Computed values

the reaction cyclo[CCHCHCHCHCH]* + O* → cyclo[CCCHCHCHCH]* + OH* on Ru(10-15) | rev-vdW-DF2 | C-H bond length in the transition state (breaking bond): 1.40 Å | H···O distance in the TS geometry (bond making): 1.35 Å | magnitude of the TS imaginary frequency with the slab atoms held fixed: 1557 cm⁻¹ | q_ads(TS), net Bader charge: -1.31 e | ZPE correction to the forward barrier: -0.15 eV
the reaction CH3N* → CH2N* + H* on Mo(111) | rev-vdW-DF2 | C-H bond length in the transition state (breaking bond): 1.53 Å | magnitude of the TS imaginary frequency with the slab atoms held fixed: 1010 cm⁻¹ | q_ads(TS), net Bader charge: -1.16 e | ZPE correction to the forward barrier: -0.14 eV
cyclo[C(CHC)CCHCHCH]_ads → cyclo[C(CHC)CCCHCH]_ads + H_ads at the iridium (111) surface | rev-vdW-DF2 | C-H bond length in the transition state (breaking bond): 1.49 Å | magnitude of the TS imaginary frequency with the slab atoms held fixed: 766 cm⁻¹ | q_ads(TS), net Bader charge: -0.61 e | ZPE correction to the forward barrier: -0.14 eV